Simulation summary

r²SCAN run on Ti2In5 [P4/mbm, No. 127] finished: vib. free energy (50 K) = 24 meV/atom, vib. free energy (100 K) = 19 meV/atom, vib. free energy (200 K) = -4 meV/atom, vib. free energy (298 K) = -39 meV/atom, vib. free energy (600 K) = -189 meV/atom, vib. free energy (1000 K) = -449 meV/atom